DFT results

[DFT (r2SCAN)] rhombohedral Sr3BiO6 in No. 148, Fe on the Bi site, 1 in 4: density of states within about 0.4 eV of the Fermi level = 0.514 states/eV per atom, spin polarisation near the Fermi level = -56.47 %, net spin moment of the cell = 6.999 μB, largest spin moment on one atom = 2.346 μB
[r2SCAN+SOC] monoclinic GeSi6C6Sn in No. 8: density of states within about 0.4 eV of the Fermi level = 0.071 states/eV per atom
[DFT-PBEsol] UNi2Al3 in Cmmm, Sc substituting for U, 1 in 6: density of states within about 0.4 eV of the Fermi level = 1.053 states/eV per atom, spin polarisation near the Fermi level = 8.66 %, net spin moment of the cell = 1.638 μB, largest spin moment on one atom = 1.628 μB
[r2SCAN-L] tetragonal MgLa2Y in No. 99, neutral Y on the La site (next to 8 La and 4 Y), 32-atom cell: density of states within about 0.4 eV of the Fermi level = 1.354 states/eV per atom